Relaxed structures from a DFT study of interstitial C near the interface of nitrided SiO2 on the polar faces of 4H-SiC

They can include metastable forms and reference structures, such as a clean host or a free molecule. Learned potentials proposed many of the starting structures, and made any amorphous part.

A periodic cell (C84H3N13O62Si122, charge +1, net moment 1 μB), relaxed in r2SCAN:
284
Lattice="11.0972 0 0 -0.4268 11.089 0 -0.4669 -0.38 26.8402" pbc="T T T"
C 7.986 0.7 0.545
C 2.026 2.056 0.716
C 3.285 7.286 0.697
C 0.207 7.945 0.69
C 10.129 2.937 0.799
C 6.342 6.511 0.756
N 5.005 1.373 0.927
C 1.215 5.054 0.867
N 8.375 8.782 0.89
N 5.406 9.562 0.869
N 2.449 10.246 0.945
N 10.543 10.967 0.901
N 7.095 3.604 0.976
N 4.193 4.28 0.976
N 9.25 5.82 1.01
Si 9.729 1.132 1.306
Si 5.028 7.848 1.276
Si 1.993 8.547 1.332
Si 10.046 9.285 1.296
Si 7.104 10.004 1.25
Si 1.576 0.321 1.358
Si 6.681 1.898 1.35
Si 3.757 2.584 1.36
Si 0.764 3.328 1.425
Si 8.777 4.131 1.431
Si 5.842 4.773 1.435
Si 2.944 5.511 1.425
Si 8.049 7.072 1.403
Si 4.139 10.754 1.359
Si -0.158 6.245 1.466
C 9.684 1.129 3.216
C 6.71 1.851 3.245
C 4.994 7.767 3.198
C 1.992 8.492 3.233
C 10.126 9.234 3.215
C 7.13 10.023 3.186
C 4.142 10.728 3.25
C 1.578 0.374 3.252
C 3.712 2.586 3.261
C 0.746 3.329 3.296
C 8.832 4.082 3.302
C 5.856 4.822 3.306
C 2.882 5.558 3.297
C -0.119 6.281 3.32
C 7.981 7.051 3.281
Si 8.838 10.482 3.843
Si 6.277 0.134 3.872
Si 3.287 0.864 3.887
Si 0.3 1.6 3.883
Si 8.408 2.348 3.886
Si 5.425 3.083 3.896
Si 2.454 3.823 3.912
Si 10.548 4.555 3.922
Si 7.558 5.322 3.92
Si 4.583 6.057 3.902
Si 1.591 6.78 3.906
Si 9.691 7.532 3.904
Si 6.7 8.291 3.854
Si 3.711 9 3.858
Si 0.723 9.734 3.871
C 6.277 0.13 5.778
C 3.291 0.867 5.788
C 0.302 1.602 5.783
C 8.413 2.344 5.786
C 5.43 3.086 5.791
C 2.447 3.827 5.802
C 10.55 4.561 5.808
C 7.56 5.315 5.806
C 4.578 6.055 5.796
C 1.588 6.783 5.801
C 9.692 7.528 5.796
C 6.697 8.274 5.768
C 3.712 8.996 5.771
C 0.729 9.732 5.776
C 8.838 10.475 5.757
Si 1.584 0.367 6.394
Si 9.691 1.107 6.39
Si 6.707 1.852 6.404
Si 3.726 2.592 6.408
Si 0.737 3.329 6.408
Si 8.836 4.075 6.406
Si 5.853 4.816 6.413
Si 2.874 5.555 6.415
Si -0.124 6.294 6.411
Si 7.981 7.042 6.41
Si 4.996 7.776 6.407
Si 2.009 8.506 6.412
Si 10.119 9.25 6.402
Si 7.13 9.99 6.394
Si 4.143 10.721 6.399
C 1.588 0.364 8.288
C 9.693 1.104 8.283
C 6.706 1.854 8.3
C 3.73 2.595 8.299
C 0.738 3.331 8.3
C 8.834 4.078 8.291
C 5.85 4.814 8.307
C 2.873 5.553 8.306
C -0.127 6.295 8.3
C 7.984 7.037 8.31
C 4.995 7.769 8.305
C 2.007 8.503 8.318
C 10.122 9.25 8.303
C 7.129 9.986 8.295
C 4.142 10.718 8.303
Si -0.115 -0.117 8.916
Si 7.984 0.62 8.915
Si 4.999 1.356 8.924
Si 2.028 2.084 8.898
Si 10.108 2.837 8.882
Si 7.13 3.584 8.924
Si 4.149 4.321 8.94
Si 1.162 5.077 8.911
Si 9.269 5.799 8.93
Si 6.275 6.539 8.935
Si 3.291 7.273 8.945
Si 0.295 8.011 8.945
Si 8.414 8.764 8.929
Si 5.423 9.486 8.933
Si 2.435 10.225 8.936
C -0.108 -0.11 10.828
C 7.981 0.622 10.82
C 4.997 1.351 10.822
C 2.037 2.077 10.786
C 10.108 2.836 10.758
C 7.135 3.587 10.822
C 1.164 5.083 10.801
C 9.271 5.795 10.838
C 6.279 6.539 10.837
C 8.417 8.772 10.829
C 5.417 9.475 10.839
C 4.154 4.323 10.854
C 3.284 7.267 10.855
C 0.282 8.005 10.863
C 2.433 10.212 10.858
Si 0.74 3.333 11.268
Si 1.602 0.37 11.446
Si 9.695 1.123 11.387
Si 6.699 1.865 11.431
Si 3.73 2.591 11.445
Si 8.849 4.063 11.428
Si 7.99 7.044 11.436
Si 7.118 9.986 11.447
Si 5.871 4.819 11.474
Si 2.861 5.545 11.482
Si -0.128 6.271 11.499
Si 4.991 7.746 11.486
Si 1.988 8.479 11.484
Si 10.119 9.266 11.468
Si 4.148 10.715 11.454
C 0.751 3.315 13.07
C 9.699 1.133 13.311
C 6.692 1.869 13.303
C 3.737 2.595 13.347
C 8.864 4.044 13.341
C 7.999 7.06 13.304
C 7.104 9.997 13.337
C 4.137 10.701 13.347
C 5.91 4.831 13.395
C 2.853 5.518 13.414
C 4.974 7.722 13.411
C 1.971 8.463 13.371
C 10.117 9.305 13.379
C 1.61 0.374 13.481
C -0.14 6.242 13.468
Si 0.32 1.66 13.669
Si 6.254 0.149 13.95
Si 8.391 2.353 13.918
Si 2.384 3.762 13.883
Si 10.607 4.412 13.94
Si 7.653 5.343 13.934
Si 3.686 8.971 13.933
Si 8.788 10.512 13.947
Si 3.358 0.882 14.001
Si 5.454 3.124 13.995
Si 9.671 7.588 13.972
Si 6.696 8.259 13.975
Si 4.571 5.973 14.057
Si 1.568 6.721 14.105
Si 0.724 9.703 14.071
C 1.496 3.487 15.533
O 7.981 5.478 15.543
H 6.706 8.257 15.455
O 3.64 0.968 15.621
O 8.4 2.179 15.554
C 0.165 3.581 15.619
O 3.495 8.937 15.555
O 8.55 10.739 15.572
N 6.297 0.41 15.69
O 4.548 5.68 15.691
N 9.505 7.832 15.677
N 5.381 3.106 15.752
N 0.757 9.45 15.813
N 1.62 6.809 15.88
Si 7.917 0.748 16.201
Si 5.054 1.468 16.303
Si 2.146 8.448 16.317
H -0.416 3.355 16.505
Si 8.941 6.41 16.465
Si 5.014 4.504 16.741
Si -0.611 8.834 16.707
O 10.297 5.558 16.822
Si 0.603 6.315 17.227
O 6.132 5.194 17.7
O 8.125 6.91 17.732
O 0.06 7.768 17.741
O 7.911 0.876 17.774
O 3.929 3.942 17.84
O 2.621 8.427 17.838
O 9.774 9.766 17.813
O 4.891 1.52 17.912
Si 6.826 6.393 18.537
O 1.165 5.7 18.631
O 5.854 7.673 18.727
Si 3.987 2.599 18.763
O 0.232 0.727 18.866
O 2.497 2.016 18.957
Si 9.995 10.513 19.232
Si 7.599 0.391 19.284
O 2.013 10.447 19.307
O 5.998 10.356 19.314
Si 2.442 8.889 19.369
Si 1.697 0.776 19.571
O 8.969 -0.261 19.79
Si 5.49 8.866 19.768
O 7.44 5.84 19.914
O 3.903 8.854 20.044
O 7.403 1.748 20.132
O 10.135 6.24 20.116
Si 0.676 6.404 20.055
O 1.413 7.87 20.108
O 4.617 2.802 20.224
O -0.385 9.841 20.558
Si 8.797 5.537 20.747
O 8.913 3.908 20.844
O 1.439 0.873 21.18
O 6.209 8.473 21.151
Si 7.909 2.725 21.337
O 1.188 5.669 21.403
Si 5.121 2.622 21.749
Si 0.209 10.691 21.836
O 6.538 3.401 21.896
O 5.441 1.082 22.161
O 8.561 6.143 22.215
O 7.591 10.439 22.161
O 8.643 1.853 22.491
Si 6.603 9.22 22.515
O 10.523 0.072 22.771
O 3.976 3.127 22.754
O 1.253 9.909 22.798
Si 8.965 0.346 23
Si 1.292 5.789 23.009
O 5.311 9.82 23.27
O 2.351 6.925 23.449
Si 5.274 0.248 23.541
Si 7.722 6.615 23.492
O 7.339 8.171 23.451
O 1.824 4.376 23.555
O 6.387 5.714 23.662
O -0.103 6.137 23.735
O 3.71 0.234 23.864
Si 3.179 3.666 24.042
Si 2.032 10.361 24.156
O 8.616 0.024 24.566
O 4.59 7.323 24.715
O 6.129 0.882 24.786
O 4.194 4.685 24.785
Si 5.294 5.864 24.832
O 8.628 6.532 24.809
Si 2.992 7.529 24.795
O 2.573 9.065 24.931
O 1.5 0.131 25.126
O 2.646 2.536 25.072
Si 10.119 6.053 25.095
O -0.057 2.16 25.208
O 8.264 2.376 25.352
Si 7.595 0.874 25.511
O 9.982 4.471 25.464
Si 1.42 1.653 25.677
Si 9.732 2.913 25.819
O 2.517 6.706 26.122
O -0.295 7.146 26.122
O 6.135 5.852 26.208
H 0.791 4.681 26.616

A periodic cell (C84H3N13O62Si122, charge +1, net moment 1 μB), relaxed in r2SCAN:
284
Lattice="11.0972 0 0 -0.4268 11.089 0 -0.4669 -0.38 26.8402" pbc="T T T"
C 7.99 0.702 0.546
C 2.03 2.058 0.718
C 3.289 7.286 0.701
C 0.21 7.945 0.694
C 10.134 2.938 0.802
C 6.346 6.509 0.758
N 5.009 1.373 0.93
C 1.22 5.054 0.869
N 8.38 8.781 0.892
N 5.41 9.562 0.871
N 2.453 10.245 0.947
N 10.547 10.966 0.903
N 7.099 3.603 0.98
N 4.198 4.28 0.979
N 9.255 5.819 1.013
Si 9.733 1.132 1.307
Si 5.033 7.847 1.278
Si 1.996 8.546 1.336
Si 10.05 9.285 1.3
Si 7.109 10.004 1.251
Si 1.58 0.321 1.359
Si 6.685 1.898 1.353
Si 3.761 2.584 1.363
Si 0.768 3.328 1.429
Si 8.781 4.13 1.434
Si 5.847 4.772 1.439
Si 2.949 5.51 1.428
Si 8.054 7.071 1.405
Si 4.143 10.753 1.361
Si -0.154 6.244 1.468
C 9.689 1.128 3.218
C 6.715 1.85 3.248
C 4.999 7.764 3.2
C 1.996 8.49 3.236
C 10.131 9.233 3.218
C 7.136 10.022 3.187
C 1.583 0.373 3.254
C 3.717 2.585 3.264
C 0.75 3.327 3.3
C 8.838 4.081 3.305
C 5.861 4.821 3.309
C 2.887 5.556 3.3
C -0.114 6.279 3.323
C 7.987 7.049 3.284
C 4.147 10.726 3.252
Si 8.844 10.482 3.846
Si 6.282 0.132 3.873
Si 3.292 0.862 3.889
Si 0.305 1.598 3.886
Si 8.414 2.346 3.889
Si 5.43 3.081 3.899
Si 2.458 3.821 3.915
Si 10.553 4.553 3.926
Si 7.564 5.319 3.923
Si 4.587 6.054 3.905
Si 1.596 6.778 3.908
Si 9.697 7.53 3.907
Si 6.706 8.289 3.855
Si 3.716 8.997 3.858
Si 0.727 9.733 3.874
C 6.284 0.127 5.778
C 3.297 0.864 5.789
C 0.307 1.6 5.786
C 8.42 2.342 5.788
C 5.435 3.082 5.793
C 2.452 3.824 5.806
C 10.556 4.558 5.812
C 7.568 5.311 5.811
C 4.583 6.051 5.799
C 1.593 6.779 5.804
C 9.699 7.524 5.8
C 6.704 8.271 5.769
C 3.718 8.992 5.771
C 0.735 9.73 5.778
C 8.845 10.474 5.761
Si 1.59 0.365 6.398
Si 9.698 1.105 6.397
Si 6.713 1.849 6.404
Si 3.729 2.588 6.41
Si 0.741 3.325 6.413
Si 8.844 4.07 6.413
Si 5.859 4.813 6.413
Si 2.877 5.551 6.417
Si -0.118 6.29 6.416
Si 7.988 7.038 6.413
Si 5.003 7.773 6.406
Si 2.014 8.503 6.412
Si 10.126 9.248 6.405
Si 7.137 9.987 6.394
Si 4.149 10.717 6.397
C 1.595 0.363 8.291
C 9.702 1.103 8.29
C 6.713 1.851 8.297
C 3.732 2.59 8.304
C 0.743 3.327 8.307
C 8.844 4.071 8.301
C 5.859 4.811 8.306
C 2.876 5.547 8.312
C -0.12 6.289 8.307
C 7.992 7.033 8.312
C 5.003 7.764 8.303
C 2.012 8.499 8.315
C 10.13 9.246 8.304
C 7.137 9.982 8.292
C 4.149 10.712 8.298
Si -0.108 -0.121 8.924
Si 7.992 0.616 8.916
Si 5.008 1.348 8.913
Si 2.027 2.081 8.909
Si 10.121 2.833 8.902
Si 7.139 3.579 8.925
Si 4.159 4.318 8.932
Si 1.163 5.066 8.922
Si 9.275 5.795 8.937
Si 6.284 6.536 8.935
Si 3.298 7.272 8.937
Si 0.301 8.006 8.948
Si 8.421 8.761 8.93
Si 5.431 9.482 8.929
Si 2.442 10.22 8.935
C -0.098 -0.116 10.825
C 7.989 0.618 10.81
C 5.009 1.338 10.812
C 2.035 2.074 10.805
C 10.122 2.831 10.79
C 7.143 3.581 10.821
C 4.165 4.32 10.85
C 1.165 5.067 10.824
C 9.277 5.791 10.845
C 6.289 6.535 10.837
C 3.296 7.269 10.849
C 8.424 8.769 10.828
C 5.425 9.47 10.833
C 2.439 10.206 10.845
C 0.289 7.997 10.865
Si 0.74 3.318 11.335
Si 9.703 1.108 11.415
Si 6.711 1.855 11.424
Si 3.745 2.574 11.398
Si 8.856 4.06 11.442
Si 2.87 5.555 11.441
Si 8.001 7.044 11.44
Si 7.126 9.986 11.441
Si 4.15 10.701 11.445
Si 1.606 0.354 11.471
Si 5.888 4.816 11.473
Si -0.127 6.269 11.516
Si 5.005 7.744 11.483
Si 1.993 8.478 11.48
Si 10.127 9.266 11.467
C 0.769 3.303 13.189
C 9.708 1.119 13.289
C 6.696 1.86 13.291
C 3.767 2.581 13.33
C 8.868 4.04 13.342
C 8.01 7.064 13.309
C 7.105 9.994 13.329
C 4.141 10.692 13.336
C 1.627 0.347 13.424
C 5.927 4.832 13.397
C 2.87 5.536 13.419
C 4.985 7.72 13.406
C 1.982 8.447 13.366
C 10.125 9.309 13.374
C -0.144 6.244 13.487
Si 2.452 3.786 13.596
Si 6.253 0.143 13.941
Si 0.334 1.598 13.883
Si 8.406 2.33 13.91
Si 7.676 5.347 13.944
Si 3.693 8.964 13.929
Si 8.79 10.524 13.935
Si 3.342 0.854 13.98
Si 5.487 3.123 13.994
Si 10.593 4.421 14.014
Si 9.679 7.606 13.981
Si 6.705 8.264 13.971
Si 0.744 9.707 14.047
Si 4.603 5.98 14.058
Si 1.553 6.73 14.119
O 8.316 2.173 15.541
H 6.706 8.261 15.452
O 3.507 8.925 15.55
O 3.62 0.987 15.597
C 0.212 2.274 15.573
O 8.009 5.51 15.552
O 8.53 10.738 15.563
N 6.269 0.39 15.683
N 5.375 3.104 15.745
C -0.289 3.482 15.718
O 4.556 5.686 15.688
N 9.513 7.886 15.683
N 0.784 9.476 15.793
N 1.607 6.816 15.891
Si 7.891 0.736 16.193
Si 5.038 1.461 16.289
Si 2.154 8.462 16.323
Si 8.902 6.5 16.489
H 10.346 3.78 16.645
Si 5.014 4.504 16.737
Si -0.591 8.902 16.697
O 10.238 5.692 16.959
Si 0.586 6.388 17.264
O 6.119 5.2 17.706
O 8.013 7.032 17.693
O 0.11 7.872 17.75
O 7.882 0.867 17.767
O 3.913 3.94 17.82
O 2.656 8.434 17.841
O 9.796 9.841 17.795
O 4.863 1.516 17.898
Si 6.776 6.428 18.537
O 1.17 5.752 18.645
Si 3.97 2.6 18.752
O 5.756 7.662 18.77
O 0.175 0.799 18.931
O 2.475 2.037 18.953
O 1.943 10.465 19.235
Si 9.975 10.547 19.242
Si 7.574 0.386 19.276
O 5.962 10.364 19.311
Si 2.415 8.922 19.359
Si 1.669 0.803 19.571
Si 5.44 8.889 19.79
O 8.503 10.793 19.78
O 7.452 5.875 19.885
O 7.399 1.748 20.122
O 10.135 6.265 20.124
Si 0.675 6.435 20.074
O 1.4 7.905 20.122
O 3.856 8.93 20.079
O 4.607 2.797 20.211
O -0.402 9.867 20.564
Si 8.793 5.553 20.735
O 8.899 3.922 20.82
O 1.476 0.864 21.19
O 6.177 8.497 21.163
Si 7.9 2.736 21.32
O 1.192 5.689 21.412
Si 5.113 2.628 21.739
Si 0.21 10.704 21.841
O 6.527 3.414 21.873
O 5.44 1.093 22.166
O 8.549 6.141 22.208
O 7.596 10.447 22.163
O 8.63 1.871 22.483
Si 6.602 9.235 22.522
O 3.97 3.138 22.744
O 10.524 0.111 22.766
O 1.236 9.907 22.812
Si 8.962 0.366 22.995
Si 1.293 5.8 23.018
O 5.322 9.837 23.295
O 7.341 8.175 23.444
Si 5.272 0.264 23.549
Si 7.72 6.619 23.489
O 2.356 6.931 23.458
O 1.82 4.383 23.559
O 6.385 5.718 23.663
O -0.104 6.148 23.738
O 3.705 0.239 23.859
Si 3.177 3.671 24.039
Si 2.03 10.364 24.16
O 8.612 0.041 24.561
O 4.595 7.327 24.727
O 6.124 0.905 24.793
O 4.193 4.688 24.783
Si 5.295 5.865 24.836
O 8.627 6.533 24.805
Si 2.997 7.536 24.803
O 2.58 9.072 24.936
O 1.502 0.134 25.133
O 2.648 2.539 25.069
Si 10.118 6.059 25.097
O -0.054 2.166 25.211
O 8.265 2.388 25.357
Si 7.593 0.886 25.512
O 9.987 4.477 25.467
Si 1.423 1.657 25.68
Si 9.736 2.919 25.822
O 2.517 6.71 26.127
O -0.297 7.15 26.125
O 6.137 5.846 26.211
H 0.795 4.68 26.619

A periodic cell (C84H3N13O62Si122, charge +2), relaxed in r2SCAN:
284
Lattice="11.0972 0 0 -0.4268 11.089 0 -0.4669 -0.38 26.8402" pbc="T T T"
C 7.981 0.699 0.546
C 2.019 2.058 0.715
C 3.279 7.288 0.692
C 0.202 7.947 0.685
C 10.122 2.939 0.797
C 6.335 6.515 0.756
N 4.997 1.378 0.927
C 1.207 5.057 0.868
N 8.367 8.786 0.891
N 5.397 9.567 0.87
N 2.441 10.25 0.945
N 10.536 10.971 0.902
N 7.087 3.608 0.976
N 4.185 4.284 0.978
N 9.243 5.823 1.012
Si 7.096 10.008 1.248
Si 9.721 1.136 1.305
Si 6.674 1.902 1.345
Si 5.02 7.853 1.272
Si 1.985 8.551 1.327
Si 10.039 9.288 1.29
Si 1.568 0.325 1.357
Si 3.748 2.588 1.358
Si 0.756 3.33 1.423
Si 8.77 4.135 1.426
Si 5.834 4.777 1.433
Si 2.936 5.515 1.423
Si 8.042 7.076 1.401
Si 4.13 10.759 1.356
Si -0.166 6.249 1.463
C 9.675 1.135 3.218
C 6.7 1.858 3.246
C 4.984 7.773 3.198
C 1.982 8.498 3.232
C 10.117 9.24 3.215
C 7.12 10.029 3.187
C 1.568 0.38 3.255
C 3.701 2.592 3.263
C 0.736 3.334 3.298
C 8.823 4.088 3.302
C 5.846 4.828 3.308
C 2.872 5.564 3.298
C -0.129 6.287 3.321
C 7.972 7.057 3.283
C 4.131 10.735 3.251
Si 6.689 8.299 3.85
Si 8.828 10.489 3.839
Si 6.266 0.141 3.868
Si 3.276 0.871 3.886
Si 0.29 1.606 3.882
Si 8.397 2.354 3.884
Si 5.414 3.089 3.894
Si 2.442 3.83 3.91
Si 10.538 4.561 3.919
Si 7.548 5.328 3.916
Si 4.572 6.064 3.899
Si 1.581 6.787 3.902
Si 9.682 7.538 3.9
Si 3.701 9.007 3.853
Si 0.713 9.742 3.868
C 6.264 0.14 5.779
C 3.277 0.876 5.793
C 0.288 1.611 5.788
C 8.399 2.353 5.788
C 5.414 3.094 5.796
C 2.433 3.836 5.807
C 10.538 4.57 5.811
C 7.547 5.323 5.808
C 4.564 6.065 5.798
C 1.576 6.793 5.803
C 9.68 7.538 5.798
C 6.683 8.285 5.768
C 3.7 9.007 5.771
C 0.717 9.744 5.78
C 8.825 10.486 5.759
Si 1.571 0.379 6.397
Si 9.678 1.117 6.39
Si 6.692 1.86 6.401
Si 3.709 2.601 6.41
Si 0.723 3.337 6.406
Si 8.823 4.082 6.401
Si 5.837 4.826 6.406
Si 2.859 5.565 6.411
Si -0.136 6.304 6.405
Si 7.966 7.053 6.401
Si 4.982 7.787 6.402
Si 1.998 8.518 6.405
Si 10.106 9.263 6.396
Si 7.116 10.002 6.39
Si 4.13 10.731 6.397
C 1.573 0.382 8.302
C 9.678 1.118 8.291
C 6.689 1.865 8.304
C 3.706 2.605 8.314
C 0.721 3.342 8.31
C 8.819 4.087 8.296
C 5.831 4.826 8.307
C 2.855 5.564 8.313
C -0.139 6.308 8.305
C 7.964 7.052 8.305
C 4.977 7.782 8.307
C 1.995 8.519 8.317
C 10.105 9.267 8.301
C 7.113 10.001 8.297
C 4.128 10.731 8.307
Si -0.131 -0.101 8.922
Si 7.97 0.634 8.918
Si 4.982 1.368 8.925
Si 2.003 2.1 8.917
Si 10.096 2.847 8.886
Si 7.108 3.595 8.91
Si 4.13 4.332 8.937
Si 1.146 5.081 8.909
Si 9.247 5.816 8.907
Si 6.255 6.553 8.926
Si 3.275 7.286 8.941
Si 0.281 8.035 8.923
Si 8.397 8.78 8.92
Si 5.407 9.499 8.93
Si 2.422 10.242 8.937
C -0.124 -0.09 10.838
C 7.97 0.641 10.829
C 4.978 1.368 10.832
C 2.003 2.098 10.837
C 10.092 2.852 10.781
C 7.104 3.6 10.816
C 1.141 5.088 10.823
C 9.247 5.818 10.821
C 6.255 6.552 10.833
C 0.27 8.044 10.843
C 8.398 8.789 10.825
C 5.401 9.489 10.843
C 4.13 4.335 10.859
C 3.265 7.278 10.864
C 2.418 10.234 10.858
Si 0.705 3.344 11.322
Si 9.684 1.134 11.417
Si 6.683 1.876 11.431
Si 8.812 4.081 11.37
Si -0.145 6.324 11.419
Si 7.961 7.067 11.419
Si 7.103 10.004 11.445
Si 1.581 0.374 11.485
Si 3.709 2.605 11.45
Si 5.844 4.837 11.466
Si 2.846 5.556 11.478
Si 4.974 7.761 11.487
Si 1.976 8.506 11.475
Si 10.095 9.292 11.46
Si 4.133 10.728 11.453
C 0.694 3.369 13.215
C 9.694 1.159 13.331
C 6.682 1.892 13.306
C 8.815 4.078 13.314
C 7.965 7.08 13.289
C 7.093 10.016 13.339
C 4.134 10.717 13.348
C 3.712 2.606 13.365
C 5.877 4.845 13.39
C 2.835 5.53 13.441
C -0.159 6.338 13.405
C 4.954 7.737 13.42
C 1.958 8.484 13.364
C 10.091 9.331 13.376
C 1.596 0.377 13.47
Si 10.511 4.6 13.62
Si 0.298 1.642 13.886
Si 8.386 2.361 13.926
Si 2.385 3.788 13.895
Si 7.599 5.375 13.914
Si 3.673 8.994 13.933
Si 6.252 0.166 13.954
Si 3.346 0.874 14.011
Si 5.442 3.136 14.001
Si 9.619 7.634 13.95
Si 6.673 8.283 13.979
Si 8.773 10.539 13.95
Si 4.563 5.993 14.078
Si 1.565 6.758 14.085
Si 0.701 9.714 14.071
C 0.928 2.495 15.471
O 7.946 5.441 15.515
H 6.698 8.268 15.459
O 3.667 0.962 15.629
O 8.411 2.205 15.56
O 3.469 8.968 15.553
O 8.566 10.751 15.582
N 6.322 0.419 15.691
O 4.555 5.675 15.712
N 9.479 7.771 15.657
N 5.382 3.108 15.755
C 1.837 3.284 15.837
N 1.64 6.802 15.847
N 0.711 9.419 15.813
Si 7.938 0.765 16.214
Si 5.082 1.462 16.311
Si 2.123 8.454 16.301
Si 9.014 6.282 16.403
O 10.419 5.397 16.539
H 2.439 3.569 16.701
Si 10.448 8.765 16.706
Si 5.057 4.503 16.755
Si 0.617 6.237 17.159
O 6.167 5.171 17.716
O -0.013 7.638 17.696
O 7.933 0.893 17.783
O 3.949 3.923 17.847
O 8.318 6.67 17.769
O 2.556 8.433 17.821
O 9.745 9.675 17.833
O 4.945 1.521 17.921
Si 6.94 6.335 18.544
O 1.15 5.63 18.579
O 6.062 7.69 18.654
O 0.36 0.6 18.77
Si 4.045 2.577 18.799
O 2.559 1.974 18.966
Si 10.045 10.467 19.217
Si 7.652 0.401 19.301
O 6.076 10.338 19.318
Si 2.504 8.837 19.377
O 2.153 10.414 19.426
Si 1.765 0.719 19.581
Si 5.597 8.825 19.727
O 9.057 -0.189 19.79
O 4.004 8.714 19.939
O 7.458 5.795 19.957
Si 0.698 6.351 20.031
O 7.422 1.748 20.15
O 10.16 6.201 20.114
O 1.455 7.808 20.072
O 4.669 2.823 20.242
O -0.345 9.795 20.543
Si 8.831 5.509 20.78
O 8.956 3.884 20.882
O 6.268 8.43 21.13
O 1.404 0.867 21.161
Si 7.943 2.707 21.368
O 1.213 5.631 21.386
Si 5.157 2.62 21.778
Si 0.22 10.661 21.829
O 6.577 3.386 21.936
O 7.598 10.425 22.145
O 5.454 1.07 22.155
O 8.591 6.141 22.232
O 8.677 1.823 22.508
Si 6.617 9.198 22.498
O 10.53 0.01 22.77
O 3.998 3.119 22.764
O 1.284 9.9 22.782
Si 8.979 0.309 23.006
Si 1.305 5.769 22.999
O 5.305 9.794 23.221
O 2.356 6.913 23.437
Si 5.284 0.222 23.527
Si 7.736 6.612 23.503
O 7.348 8.166 23.456
O 1.84 4.361 23.55
O 6.402 5.709 23.666
O -0.091 6.117 23.727
O 3.723 0.22 23.861
Si 3.193 3.657 24.051
Si 2.042 10.352 24.154
O 8.625 -0.007 24.57
O 4.592 7.316 24.705
O 6.141 0.844 24.774
O 4.206 4.678 24.791
Si 5.302 5.861 24.831
O 8.642 6.535 24.817
Si 2.993 7.518 24.788
O 2.571 9.053 24.931
O 1.506 0.126 25.116
O 2.654 2.527 25.077
Si 10.132 6.045 25.09
O -0.056 2.152 25.205
O 8.267 2.355 25.344
Si 7.602 0.852 25.506
O 9.98 4.464 25.461
Si 1.422 1.647 25.673
Si 9.731 2.905 25.813
O 2.52 6.696 26.118
O -0.284 7.138 26.119
O 6.138 5.86 26.21
H 0.785 4.682 26.618
